Simulation summary

SCAN gives NbTi₃O₈ [C2/m] (remark: doubtful: it includes the strain energy of another functional's geometry) an energy of formation of -3.20 eV/atom.

PBEsol gives Ti₃Ta₂Co₄Cu [P4mm] (in the Ti₃Ta₂Ru₄Cu lattice) a net moment of 0.43 μB/atom.